First-principles data

gas-phase reaction BH2N(C(CH3)(NCH3))(CH3) → BHN(C(CH3)(NCH3))(CH3) + H; a collision-limit estimate on ωB97M(2)//PBE0-D3(BJ) with Lindemann falloff (remark: not checked against measurements); log10 of an upper bound on the rate constant in s⁻¹ (300 °C, in 100 Pa of N2) -15.6
gas-phase reaction CH2CNCCH → CHCNC + CH2; a collision-limit estimate on PBE0-D3(BJ) with Lindemann falloff (remark: not checked against measurements; the products need a change of spin); log10 of an upper bound on the rate constant in s⁻¹ (300 °C, in 100 Pa of N2) -20.0
gas-phase reaction Zn(C2H5)2 → Zn(C2H5) + C2H5; a collision-limit estimate on CCSD(T)//PBE0-D3(BJ) with Lindemann falloff (remark: not checked against measurements); log10 of an upper bound on the rate constant in s⁻¹ (300 °C, in 100 Pa of N2) -7.0
gas-phase reaction CH2CHNCCH2 → CH2CN + CH2CH; a collision-limit estimate on ωB97M-V//PBE0-D3(BJ) with Lindemann falloff (remark: not checked against measurements); log10 of an upper bound on the rate constant in s⁻¹ (300 °C, in 100 Pa of N2) -7.5